DFT results

According to r²SCAN+rVV10, a (0 0 1)-oriented surface of SnO (space group P4/nmm, #129) (litharge structure, 19.1 Å slab, relaxed in the 1×1 cell, cut between atomic planes 2.48 Å apart, with Sn outermost on both sides) (remark: on a k-mesh that may miss the band edges) has a calculated slab bandgap with surface states of 0.38 eV.